DFT results

regular As–As bond with an extra F near the interface of As-terminated GaAs(001) capped by Al2O3, interface 1 (Al2O3 on the upper As-terminated GaAs(001) face), 1.0 Å into the GaAs
functional: HSE
remark: one site in one model; the passivant doesn't stay bonded at the defect; the defect moves or rebonds away from this site; includes a wider rearrangement of the stack; not checked against measurements
binding energy (positive if bound) relative to interstitial F 8.9 Å into the GaAs (Fermi level at the VBM of GaAs): 2.07 eV
binding energy (positive if bound) relative to interstitial F 8.9 Å into the GaAs (Fermi level at mid-gap of GaAs): 2.41 eV
binding energy (positive if bound) relative to interstitial F 8.9 Å into the GaAs (Fermi level at the CBM of GaAs): 2.41 eV